At the PBEsol level, KLi2F3 in I4/mmm (remark: without LO-TO splitting) shows a highest Γ-point phonon frequency of 491 cm-1.

At the optB88-vdW level, Ta6PtAg in Pm-3, No. 200 (remark: doubtful: the average over energy may be far from the value at the Fermi level itself, and can even change the other way) shows a density of states within about 0.2 eV of the Fermi energy of 1.149 states/eV per atom.

At the PBEsol level, strontium phosphide in C2/m, No. 12 shows a formation enthalpy of -1.08 eV per atom. When Sr3P2 (phase not stated) is measured, the formation enthalpy is -152 kcal/mol (298 K).

According to r2SCAN, Ba2CuAu in P63/mmc, No. 194 (uniaxial [1-100] strain of -0.75%) (remark: without LO-TO splitting) has a highest Γ-point phonon frequency of 137 cm-1.

At the WC level, FeGa2Si in P63/mmc (-1.2% biaxial strain in the (0001) plane) shows a computed Eg of 0.00 eV.

At the PBEsol level, ordered Pd3In1.5Ga0.5Mg in Cmmm, No. 65 shows a computed Eg of 0.00 eV.

At the HSE06 level, rocksalt scandium monoselenide (under biaxial strain of -0.75% in the (110) plane) shows a density of states within about 0.2 eV of the Fermi energy of 0.474 states/eV per atom, an average vF of 8.378 10⁵ m/s, a strain energy Es of 1.216 meV/atom and a direction-averaged in-plane stress σip (positive for tension) of -1.284 GPa.

At the HSE06 level, MgHf2C in R-3m, No. 166 shows a formation enthalpy of -0.56 eV per atom.

According to vdW-DF-cx, niobium tetrafluoride in I4/mmm, No. 139 (uniaxial [100] strain of +2%) has a mean atomic volume of 13.8 Å³/atom.

At the HSE06 level, InGa2P3 in Cmc21, No. 36 shows a computed minimum direct band gap of 2.015 eV.

At the HSE12s level, AlGaSe5 in I-4, No. 82 (under 0.5 GPa pressure) shows a computed minimum direct band gap of 2.507 eV.

At the PET-OMAD-S (machine-learned potential) level, ordered Ga0.5Al0.5P0.75Sb0.25 in C2, No. 5 (remark: without LO-TO splitting) shows a highest Γ-point phonon frequency of 426 cm-1.